Ba2PrSbO6 (Fm-3m): calculated and measured properties

Lattice constant a. Calculations give 8.55 Å with DFT-PBEsol. Measurements give 8.572 Å.

Density. Calculations give 6.52 g/cm³ with DFT-r2SCAN and 6.729 g/cm³ with DFT-PBEsol. Measurements give 6.676 g/cm³.